Calculated properties

Y2Ir4CuGe3 (space group P-4m2); r2SCAN meta-GGA; calculated band gap: 0.0 eV
Br2Cl3RbTl4 (space group Immm); HSE06 hybrid DFT; calculated band gap: 3.3 eV